| crystal | symmetry | system | theory | remark | result | experiment |
|---|---|---|---|---|---|---|
| InAl$_6$P$_7$ | Cm, no. 8 | neutral V$_{Al}$ defect (site 3 of 6), 42-atom supercell | DFT-PBEsol | doubtful | total magnetic moment per cell 0.996 Bohr magnetons | - |
| YCI | C2/m | - | DFT (LDA) | - | formation energy per atom -1.11 eV/atom | - |
| calcium nitride bromide | R$\bar{3}$m, no. 166 | (11$\bar{2}$0) slab, 7.3-Å-thick slab | SCAN | - | IP 3.08 eV | - |
| GeSi3H | - | sheet, with F for the outermost H | DFT-PBE | - | calculated band gap E$_g$ 0.64 eV | - |
| wurtzite cadmium oxide | - | (11$\bar{2}$0) slab, 7.3-Å-thick slab | DFT (LDA) | - | IP 6.32 eV | - |
| Bi$_2$Te$_2$Se | R3m, no. 160 | neutral Te$_{Se}$ defect, 35 atoms per supercell, pure elements as reference | PBE+D3(BJ) | - | formation energy E$_f$ 0.31 eV | - |
| cesium dichloroiodide | R$\bar{3}$m, no. 166 | (11$\bar{2}$0) slab, 12.0-Å-thick slab | DFT (LDA) | - | surface formation energy 0.14 J/m2 | - |
| BaPtP | P2$_1$3, no. 198 | neutral V$_{P}$ defect, 24 atoms per supercell, pure elements as reference | DFT (r2SCAN) | doubtful: it includes the strain energy of another functional's geometry | formation energy E$_f$ 2.86 eV | - |
| CuAuSn | I4/mmm, no. 139 | (001) slab, 6.4-Å-thick slab | DFT-PBE | doubtful | electronic density of states near the Fermi level (within about 0.2 eV) 0.360 states/eV per atom | - |
| HfZrTi$_2$O$_8$ | P2, no. 3 | neutral V$_{O}$ defect (site 1 of 4), 24-atom supercell | hybrid DFT (HSE06) | - | calculated largest E$_g$ near the Fermi energy 3.296 eV; calculated E$_{gap}$ (HOMO-LUMO) 1.069 eV | - |
| SnSiO$_4$ | P$\bar{4}$2$_1$m, no. 113 | (001) slab, 11.9-Å-thick slab | DFT (LDA) | - | work function Φ 5.42 eV | - |
| tetragonal germanium disulfide | I$\bar{4}$2d, no. 122 | (110) slab, 7.9-Å-thick slab | rev-vdW-DF2 | - | IP 6.33 eV | - |
| Li$_4$AuCuSb$_2$ | R3m, no. 160 | (11$\bar{2}$0) slab, 4.5-Å-thick slab | DFT (LDA) | - | IP 3.14 eV | - |
| rutile-type silica | - | (100) slab, 10.5-Å-thick slab | DFT-PBE | - | IP 8.60 eV | SiO2 (amorphous): ionisation energy = 9.4 eV |
| PtPdSi2 | P21/m | (010) surface, 3.6 Å film | DFT-PBEsol | - | electronic density of states near the Fermi level (within about 0.2 eV) 0.608 states/eV per atom | - |
| Sr6GaN5 | P63/mcm | - | AM05 | doubtful: it includes the strain energy of another functional's geometry | formation energy per atom -0.84 eV/atom | - |
| Pt$_4$O$_4$SeS$_3$ | P3m1, no. 156 | two-dimensional crystal, 1-layer | HSE06@PBE | doubtful | electron affinity (EA) 4.11 eV | - |
| PtNiS$_2$ | R3m, no. 160 | - | SCAN | - | electronic density of states near the Fermi level (within about 0.2 eV) 0.536 states/eV per atom; mean magnitude of the group velocity on the Fermi surface 5.185 10⁵ m/s | - |
| zinc-blende indium antimonide | F$\bar{4}$3m, no. 216 | (110) slab, 13.8-Å-thick slab | vdW-DF-C09 | - | calculated band gap E$_g$ 0.49 eV | bulk InSb (cubic, F-43m): band gap = 0.18 eV (300 K) |
| SnSi$_3$O$_8$ | Immm, no. 71 | neutral Sn$_{Si}$ defect (4-fold site), 36-atom supercell | hybrid DFT (HSE06) | - | calculated largest E$_g$ near the Fermi energy 5.064 eV; calculated E$_{gap}$ (HOMO-LUMO) 5.064 eV | - |
| GaAlP$_2$ | P$\bar{4}$m2, no. 115 | (100) slab, 5.8-Å-thick slab | SevenNet-0 (machine-learned potential) | - | surface formation energy 0.78 J/m2 | - |
| Cu$_2$GaAlO$_4$ | C2/m, no. 12 | (010) slab, 4.4-Å-thick slab | DFT-PBE | - | IP 4.75 eV | - |
| MgZnO$_2$ | P4/mmm, no. 123 | (110) slab, 4.2-Å-thick slab | DFT-PBEsol | - | surface formation energy 0.85 J/m2 | - |
| iron(II) sulfide | - | two-dimensional crystal | PW91 | - | calculated band gap E$_g$ 0.00 eV | - |